Simulation summary

At the r2SCAN+rVV10 shifted to the HSE06 gap level, BaNa2Br4 [Cmcm, no. 63] shows an E_onset (direct absorption, α = 1/μm) of 5.63 eV, a theoretical blueshift of the absorption onset from the bandgap of 0.38 eV, an E_onset (direct absorption, α = 10/μm) of 6.10 eV, an α at 589 nm (direct transitions only) of 0.00 per μm and a limiting efficiency of a 0.5-micrometre-thick solar cell based on the direct absorption spectrum of 0.0 %.
At the r2SCAN+U shifted to the HSE06 gap level, NaCrS2O8 [C2/m, no. 12] shows an E_onset (direct absorption, α = 1/μm) of 5.01 eV, a theoretical blueshift of the absorption onset from the bandgap of 0.11 eV, an E_onset (direct absorption, α = 10/μm) of 5.65 eV, an α at 589 nm (direct transitions only) of 0.00 per μm and a limiting efficiency of a 0.5-micrometre-thick solar cell based on the direct absorption spectrum of 0.0 %.
According to r2SCAN+rVV10 shifted to the HSE06 gap, C4H8Cl2N8Zn [P-1, no. 2] has an E_onset (direct absorption, α = 1/μm) of 5.97 eV, a theoretical blueshift of the absorption onset from the bandgap of 0.13 eV, an E_onset (direct absorption, α = 10/μm) of 6.03 eV, an α at 589 nm (direct transitions only) of 0.00 per μm and a limiting efficiency of a 0.5-micrometre-thick solar cell based on the direct absorption spectrum of 0.0 %.
According to r2SCAN shifted to the HSE06 gap, Cs2U2O16S3 [P-421m, no. 113] has an E_onset (direct absorption, α = 1/μm) of 4.26 eV, a theoretical blueshift of the absorption onset from the bandgap of 0.02 eV, an E_onset (direct absorption, α = 10/μm) of 4.42 eV, an α at 589 nm (direct transitions only) of 0.00 per μm and a limiting efficiency of a 0.5-micrometre-thick solar cell based on the direct absorption spectrum of 0.0 %.